Computed values

With r²SCAN for the defects, against the other code's G0W0 band edges, we obtain for BaCa2Ga6O12 (P-6) a Fermi-level limit for hole doping measured upward from the one-shot GW valence band top of 3.95 eV and an n-type pinning energy below the G0W0 conduction band minimum of 4.52 eV.

Calculations on K2Ni2TeO6 (C2/m) with r²SCAN+U yield a formation energy from the elements of -1.53 eV atom⁻¹.

Calculations on a neutral O-site vacancy in clinopyroxene NaScGe2O6 with r²SCAN with the RPA's correction yield a formation energy of a neutral O vacancy including the random phase approximation correction of 3.96 eV.

With r2SCAN, we obtain for GdCuPb (P63/mmc) a formation energy from the elements of -0.43 eV atom⁻¹.

With r2SCAN, we obtain for MoPd4 (R-3m) a total magnetic moment per atom of 0.00 Bohr magnetons per atom.

With r²SCAN+rVV10, we obtain for Sb2TeI (R-3m) a ρ of 5.76 g/cm^3, an energy above the convex hull of competing phases of 25 meV atom⁻¹ and a cohesive energy of 2.56 eV atom⁻¹.

Calculations on the MgMoN2(0001) surface (P63/mmc) with PBEsol (remark: may be polar) yield a γ_surf of 3.58 J m⁻².

With PBEsol, we obtain for Zr3C2 (R-3m) a bulk modulus of 148 GPa.

With r²SCAN+rVV10, we obtain for a neutral Se-site vacancy in Ag2HgGeTe2Se2 (C2) a change in net magnetic moment per vacancy of 0.00 μB.

With r2SCAN, we obtain for Ga2Al4O9 (C2/m) a theoretical bandgap of 4.40 eV.

Calculations on Li3LaPd2 (P6/mmm) with r2SCAN yield a formation energy from the elements of -0.43 eV atom⁻¹.

Calculations on Pt2Ge (I4/mmm) with r2SCAN yield a ρ of 15.42 g/cm^3, an energy above the convex hull of competing phases of -33 meV atom⁻¹, a cohesive energy of 5.51 eV atom⁻¹ and a DOS at the Fermi level of 0.25 per eV per atom.

Calculations on I in dilute solid solution in Hf2BN (Cmcm) with r2SCAN yield an enthalpy of solution of I substituting for N of 6.79 eV, an E_sol(I_N) at the solubility limit of 8.18 eV and a misfit volume of substitutional iodine on the nitrogen sublattice of 24.2 Å^3.

Calculations on Na6Sr18CdRu5O36 (P-3) with r2SCAN (remark: the magnetic order is undecided) yield a total magnetic moment per atom of 0.18 Bohr magnetons per atom.

With r2SCAN, we obtain for Ag9GaSe6 (P213) a total magnetic moment per atom of 0.00 Bohr magnetons per atom.

Calculations on BiO2 (C2/c) with HSE06 yield a total magnetic moment per atom of 0.00 Bohr magnetons per atom.

Calculations on a neutral Bi-site vacancy in BiMoO4 (Cmcm) with r2SCAN yield a change in net magnetic moment per vacancy of 0.00 μB.

With r2SCAN, we obtain for the Sr2MnZn2As2O2(105) surface (I4/mmm) an E_vac − E_F of 2.68 eV.

Calculations on CaPd4Al8 (I4/mmm) with r²SCAN+rVV10 yield an A({001})/A_total from the Wulff construction of 0.2 %.

With r²SCAN+rVV10, we obtain for the (010) surface of Ba3Sb2O (Pbam) an IP of 1.84 eV.

With r2SCAN, we obtain for KNa2BN2 (I4/mmm) an ε_STH − ε_VBM of 1.36 eV and an energy gain upon hole self-trapping of 0.417 eV.

Calculations on the CeNi2Si2(103) surface (I4/mmm) with RPBE yield an energy of oxygen adsorption with the revised Perdew–Burke–Ernzerhof (RPBE) functional of -1.837 eV, a RPBE adsorption energy of OOH of 2.53 eV and an O adsorption energy minus OOH adsorption energy (RPBE) of -4.36 eV.

Calculations on the Bi2Mg4O9(0001) surface (P-3c1) with r²SCAN+rVV10 yield a depth of the conduction band minimum below the vacuum level in semilocal DFT of 4.23 eV and an E_vac − E_VBM (semilocal DFT) of 6.10 eV.

Calculations on Ca16TiGe15N32 (I-4) with r²SCANh yield a total magnetic moment per atom of 0.00 Bohr magnetons per atom.